DFT results

ordered Cd0.8Zn0.2S in R3m, no. 160 by Boltzmann transport at a constant relaxation time (r²SCAN's bands fitted to HSE06's, with spin-orbit coupling) => (S²σ)_max for electron doping (CRTA, τ = 10 fs, T = 600 K) 4.6 μW/(cm K²), maximum n-type power factor along the best axis at 600 K (τ = 10 fs) 4.8 μW/(cm K²), (S²σ)_max for hole doping (CRTA, τ = 10 fs, T = 600 K) 26.6 μW/(cm K²), maximum p-type power factor along the best axis at 600 K (τ = 10 fs) 31.4 μW/(cm K²), m*_cond (p = 10²¹ cm⁻³, T = 600 K) 1.42 mₑ, CRTA Seebeck coefficient α at a p-type doping level of 10²¹ cm⁻³ and 600 K 115.8 uV/K
rock-salt CdS in Fm-3m by Boltzmann transport at a constant relaxation time (r²SCAN's bands fitted to HSE06's, with spin-orbit coupling) => (S²σ)_max for electron doping (CRTA, τ = 10 fs, T = 600 K) 18.1 μW/(cm K²), maximum n-type power factor along the best axis at 600 K (τ = 10 fs) 18.1 μW/(cm K²), (S²σ)_max for hole doping (CRTA, τ = 10 fs, T = 600 K) 234.0 μW/(cm K²), maximum p-type power factor along the best axis at 600 K (τ = 10 fs) 234.0 μW/(cm K²), m*_cond (p = 10²¹ cm⁻³, T = 600 K) 0.49 mₑ, CRTA Seebeck coefficient α at a p-type doping level of 10²¹ cm⁻³ and 600 K 202.3 uV/K